| formula | symmetry | case | functional | remark | isotropic ¹⁴N hyperfine coupling a [MHz] | axial ¹⁴N hyperfine coupling b (A∥ = a + 2b) [MHz] | quadrupole coupling eQVzz/h of ¹⁴N [MHz] | field-gradient asymmetry η | net spin on the atom (in its Voronoi cell) [electrons] | net s spin on the atom (in its PAW sphere) [electrons] |
|---|---|---|---|---|---|---|---|---|---|---|
| wurtzite AlN | P63mc | germanium–carbon complex (Ge_Al–C_N), charge -1, spin 1/2, about Cs symmetry, nucleus: N with 3 Al at 1.85 to 1.87 Å and 1 Ge at 2.02 Å, 2.02 Å from the atom with the most spin, mean of 2 alike | hybrid DFT (HSE06) | this charge is never the stable one | 70.3 | 6.10 | 1.20 | 0.44 | 0.141 | 0.023 |